Computed values

Gd2Zr2O7 in Fd-3m was studied in DFT-r2SCAN, where its crystallographic density D_x equals 6.85 g/cc, its formation energy with respect to competing phases equals 19 meV/atom and its cohesive energy (E_coh) equals 7.32 eV atom⁻¹.
Within r2SCAN+U, La2Ni2O5 in C2/c, No. 15 is found to have a crystallographic density D_x of 6.89 g/cc and a formation energy with respect to competing phases of 92 meV/atom.
YGa3S6 in R-3, No. 148 was studied in DFT-HSE06, where its calculated minimum vertical gap between the valence and conduction bands equals 2.63 eV.
A (01-12)-oriented surface of ThSc2 in R-3m, No. 166 was studied in DFT-r2SCAN, where its E_surf equals 1.25 J/m2.
Within DFT-r2SCAN, Fe5Si2B in I4/mcm, No. 140 (element: Fe) is found to have a span of ⁵⁷Fe chemical isomer shifts among the iron sites of 0.18 mm/s and a QS of ⁵⁷Fe of 1.24 mm/s.
Within DFT-r2SCAN, rutile SnO2 in P42/mnm is found to have an average potential for lithium uptake down to 1.5 V of 1.98 V, a Li storage capacity down to 1.5 V of 237 mAh/g, a relative volume change upon reaction with lithium down to 1.5 V of 40 % and a theoretical Sn redox share of the capacity, assuming full reduction of 100 %.
CaMn2SnO6 in R3, No. 146 was studied in derived from the RPA on the spins' coupling (on r2SCAN+U's orbitals), where its energy gain of the best antiparallel spin arrangement over parallel alignment in the random phase approximation equals -6.1 meV per magnetic atom.
MnTh2N3 in Immm, No. 71 was studied in DFT-r2SCAN, where its largest atomic magnetic moment equals 2.39 μB, its net magnetization equals 0.00 T, its abs(P(E_F)) equals 0.00 % and its E(lowest non-FM order) − E(FM) equals -75 meV per magnetic atom.
Within the RPA on formation and cohesion (on r2SCAN's orbitals), Co3Ga2 in P4/mmm, No. 123 is found to have a cohesive energy E_coh from ACFDT-RPA of 3.80 eV atom⁻¹.
Within DFT-r2SCAN, the (10-14) surface of ZnMnSe2 in R3m is found to have an E_surf of 0.64 J/m2.
delafossite LaCuO2 in R-3m was studied in r2SCAN+U, where its crystallographic density D_x equals 5.36 g/cc and its formation energy with respect to competing phases equals 4 meV/atom.
La3As2S in Immm, No. 71 was studied in the RPA on formation and cohesion (on r2SCAN's orbitals) (remark: from grey As), where its formation energy in the random phase approximation equals -1.91 eV atom⁻¹.
RbLiO in Pnma, No. 62 was studied in DFT-r2SCAN, where its crystallographic density D_x equals 3.56 g/cc, its formation energy with respect to competing phases equals 0 meV/atom and its cohesive energy (E_coh) equals 3.24 eV atom⁻¹.
Within DFT-r2SCAN, a (001)-oriented surface of Mo4N3 in Imm2, No. 44 is found to have an E_surf of 2.52 J/m2.
pyrite-type MgTe2 in Pa-3, No. 205 was studied in DFT-HSE06, where its calculated E_g equals 1.82 eV.
AgIn2SbTe2 in I-4m2, No. 119 was studied in DFT-HSE06, where its calculated minimum vertical gap between the valence and conduction bands equals 0.50 eV.